Computed values

[DFT (PBEsol)] PdSr2SiC6 (space group P-6m2): energy of formation = -0.3 eV per atom
[r2SCAN+rVV10] simmonsite AlLiNa2F6: energy of formation = -3.5 eV per atom
[DFT (r2SCAN)] ThCePoO6 (space group Cm): energy of formation = -3.0 eV per atom
[HSE06+D3] thallous oxide (space group P6_3/mmc): energy of formation = -0.4 eV per atom [experimental value: Tl2O (R-3m): formation enthalpy = -42.8 kcal/mol]